Simulation summary

AlGaO2 (space group Cc) by r²SCAN => formation energy -2.21 eV atom⁻¹
Rb3K2AgBi2 (space group R-3m) by HSE06 => maximum phonon frequency at Γ (simulation cell) 156.0 cm^-1
Sc2Si4O11 (space group P-1) by MACE-MPA-0+D3(BJ) (machine-learned potential) => mean atomic volume 14.5 Å³ per atom
BeMgSi2As4 (space group I-42m) by r²SCAN => calculated bandgap energy 0.71 eV